Simulation summary

| Formula | Space group | System | Method | Remark | Result |
|---|---|---|---|---|---|
| AlCl3 adsorbed on hydroxylated MgO(111), with 13.1 bridging OH per nm² | - | 1.09 intact molecules per nm² | r²SCAN+rVV10 | - | shortest Al_ads–O_surf bond distance 2.00 Å; minimum H-bond length, surface O-H···Cl (H···acceptor distance) 2.17 Å; maximum change in Al–Cl bond length upon adsorption 0.207 Å |
| Lu/Ta co-substituted ZrO2 (monoclinic, P21/c) with cation fractions of 12.5% and 12.5%, respectively | - | 0 GPa, Zr24Lu4Ta4O64 quasirandom supercell, single configuration | HSE06 on r²SCAN+rVV10 geometries | not checked against measurements | calculated Eg (counting any defect levels) 4.94 eV |
| HfO2:Ti (6.25 cat%) in the monoclinic P21/c phase | - | polar-phase (001) in-plane lattice, ε∥ = -3%, this phase in its lowest-energy epitaxial orientation, single quasirandom Hf30Ti2O64 supercell | DFT (r2SCAN) | not checked against measurements | pseudocubic short-axis length 4.861 Å; middle pseudocubic lattice parameter 5.085 Å; longest pseudocubic lattice parameter 5.395 Å |
| O2(a) → 2 O(a) step on a NbSi2(10-12) slab with Si termination | - | - | rev-vdW-DF2 | this method missed its lab check; it probably has a faster way to split; no saddle, as the path falls straight to the products; the top lies below the separated reactants or products | maximum energy along the proposed reaction path, relative to the adsorbed reactant -0.10 eV; energy of the highest point on the proposed path relative to the gas-phase reactant -2.73 eV |
| wz-AlN:Be,Ti with 16.7% Be and 16.7% Ti as percentages of all cation sites | - | cell and ions relaxed to zero stress, one Al32Be8Ti8N48 SQS cell, single ferroelectric domain | DFT (LDA) | the same calculation in r2SCAN+rVV10 missed its lab check | piezoelectric charge constant d33 17.2 pm/V; piezoelectric charge constant d31 -5.8 pm/V; piezoelectric charge constant d15 -1.6 pm/V; effective thin-film piezoelectric constant d33,f, clamped in plane, along c 10.90 pm/V |
| amorphous SiO2 film surface with an areal OH density of 4.1/nm² | - | reaction [CHO2]* + MoCl5 → Cl* + [CHO2]MoCl4 at a full inhibitor layer of HCOOH (bound by HCOOH + OH* → CHO2* + H2O; 4.1 per nm²), lateral cell area: 1.45 nm² | HSE06-D3(BJ)//r²SCAN+rVV10 | not checked against measurements; one patch of a glass that a learned potential made; the slab has a lower form | adsorbed-product state energy with respect to the isolated reactants -0.48 eV; ΔEr for non-interacting reactants going to non-interacting products 0.18 eV |
| MoSi2 | I4/mmm | Mo vacancy | PBEsol + defect scattering theory | not checked against measurements; only the initial slope, as a whole at.% may add far less | direction-averaged residual resistivity per atomic percent in the dilute limit 89.4 μΩ cm per at.% |
| CuAuSn | #139 | - | DFT (r2SCAN) | not checked against measurements | combined area of the spin-up and spin-down Fermi surfaces 28.1 Å⁻²; vF (Fermi-surface average) 11.9 ×10⁵ m/s; DOS at EF 0.284 states/(eV atom) |
| amorphous Al2O3 with 7.2 OH per nm² | - | bis(tert-butylimido)bis(dimethylamido)molybdenum adsorbed on a full inhibitor layer of acetylacetone (enol) (bound by Hacac + OH* → C5H7O2* + H2O; 3.6 per nm²), 1.11 nm² cell | transition-state theory on r²SCAN+rVV10 | not checked against measurements; crowded by its periodic images; one patch of a glass that a learned potential made; the slab has a lower form; with estimated vibrations | log10 of the molecular desorption rate constant in s⁻¹ at 150 °C 11.6 |
| clean (111) facet of Pt | - | Mo(CO)6 adsorbed, lateral cell area: 1.07 nm² | r²SCAN+rVV10 | a lower, reacted state exists; its electronic state is in doubt | shift in the slab cell's dipole moment caused by adsorption (positive end towards vacuum counted as positive) 0.08 e Å; adsorption-induced work function change -0.14 eV; zero-point energy correction to the adsorption energy 0.00 eV; harmonic adsorption entropy at 250 °C and 1 bar -206 J/(mol K) |
| Sc-substituted AlN in the layered hexagonal phase, kept flat, with Sc at 25% cation-site occupancy | - | εxx = εyy = -3% referred to the wurtzite phase's (0001) plane, one SQS realization, Al36Sc12N48 | HSE06 on r²SCAN+rVV10 geometries | not checked against measurements | valence band maximum relative to that of the wurtzite film, aligned at the anions 1.57 eV; anion-aligned CBM shift from the wurtzite film -0.43 eV |
| interstitial H in amorphous In-Ga oxide (In:Ga = 1:2) | - | mean over sites | DD-PBE0 | a learned potential made the glass; not checked against measurements; some of its traps are shallow in r2SCAN, and may ionise in a larger cell | energy of a hydroxyl with two nearby trapped electrons relative to the hydride in charge state -1 -0.31 eV |